At the vdW-DF-cx level, Ba2Mn2Ni2SbAs3 in C2 (remark: doubtful: it includes the strain energy of another functional's geometry) shows an E_form of -0.6 eV/atom.
According to DFT (LDA), BiLaNa2S2Se2 in P2/m (remark: doubtful: it includes the strain energy of another functional's geometry) has a Na2LaBiS4–Na2LaBiSe4 mixing energy (P2/m endmembers as reference) of 20.82 meV/atom.
At the PBEsol+SOC level, Al3Co4In3Ni2 in I4/mmm shows a DOS within ~0.4 eV of E_F of 0.614 states/eV per atom, a maximum atom-resolved spin moment of 0.483 Bohr magnetons and a maximum on-site orbital magnetic moment (absolute value) of 0.024 Bohr magnetons.
At the SevenNet-l3i5 (machine-learned potential) level, Ga2O8SbTa in Cmmm (remark: without LO-TO splitting) shows a highest phonon wavenumber at q = 0 (without LO–TO splitting) of 774 cm⁻¹.
According to hybrid DFT (HSE06), Fe6SnGe in P4/mmm has a net magnetic moment μ of 2.1 μ_B/atom.
At the PET-OMat-S (machine-learned potential) level, SrIrZn2 in R3m shows a volume per atom of 23 A^3/atom.
At the hybrid DFT (HSE06) level, SrMgZn2H4F4 in Cmmm shows a ρ of 3.649 g/cm³, a mean nearest-neighbor separation of 1.864 Å, a lattice parameter along the a axis of 5.692 Å, a lattice parameter b of 7.093 Å, a cell parameter along the c axis of 7.275 Å and an avg. distance from F to its 2 NNs of 2.224 Å.
At the DFT (PBEsol) level, C6CdCs2FeN6 in Fm-3m (under 4 GPa) (remark: without LO-TO splitting) shows a highest phonon wavenumber at q = 0 (without LO–TO splitting) of 2233 cm⁻¹.
At the DFT (PBEsol) level, CdMg3STe3 in R3m shows a volume per atom of 31 A^3/atom.
At the rMS-RPBEl level, WMoRu2 in I4/mmm shows an E_form of 0.1 eV/atom.
As measured, unstrained ZrN (Fm-3m) has a density of 7.18 g/cm³. At the DFT (r2SCAN) level, rock-salt zirconium nitride (ε_biax = +0.8% in the (110) plane) shows a ρ of 7.173 g/cm³, a mean nearest-neighbor separation of 2.296 Å, a minimum first-shell coordination distance d_min of N of 2.296 Å, a longest center-to-vertex distance in the N coordination polyhedron of 2.311 Å and a perpendicular strain ε_⊥ along the (110) normal of -0.584 %.
According to PBEsol+SOC, S6SnTaV in P3m1 has a DOS within ~0.2 eV of E_F of 0.377 states/eV per atom, a maximum atom-resolved spin moment of 1.125 Bohr magnetons and a maximum on-site orbital magnetic moment (absolute value) of 0.014 Bohr magnetons.